| Formula | Space group | Theory | Mean electronic dielectric constant ε∞ | Directionally averaged long-wavelength refractive index |
|---|---|---|---|---|
| Tl2ZrCl4IBr | Cm | PBEsol | 4.555 | 2.134 |